First-principles data

We ran DFT-PBEsol on W₂S₅O [I4/mmm] and found that its ΔHf is -0.35 eV per atom.
We ran PBE+D3(BJ) on Bi incorporated on the Te sublattice in Sn₂S₂SeTe [P3m1] (under +1% of biaxial strain in the (0001) plane (on the ordered crystal's own axes), 1 in 4) and found that its lattice parameter a is 3.837 Å, its lattice constant c is 11.96 Å, its mean dopant-site bond length (CN = 3) is 2.847 Å and its relative change in volume per atom is 0.158 %.
We ran SevenNet-l3i5 (machine-learned potential) on neutral O in an interstitial position in CSi₃ [Pm] (24-atom cell, C-rich) and found that its energy of formation is -3.07 eV.
We ran HSE06@PBE on the (010) surface of MgZnO2 [Pmc21] (16.8 Å film) and found that its IP is 6.64 eV.
We ran DFT (LDA) on the (010) surface of AlGaTlP₃ [Imm2] (4.0 Å film) and found that its CBM depth below vacuum is 4.06 eV.
When Ni3CuAuAg3Sn4 [P2/m] is calculated with DFT-r2SCAN, the density of states within about 0.4 eV of the Fermi energy is 0.369 states/eV per atom.
When a neutral Na vacancy in NaAg2 [Fd-3m] (24-atom cell) is calculated with DFT-PBE, the density of states within about 0.4 eV of the Fermi energy is 0.288 states/eV per atom.
When a neutral N vacancy defect (next to 3 Ta and 3 W) in WTaTiN₃ [P3m1] (24-atom cell) is calculated with DFT (LDA), the density of states within about 0.4 eV of the Fermi energy is 0.487 states/eV per atom.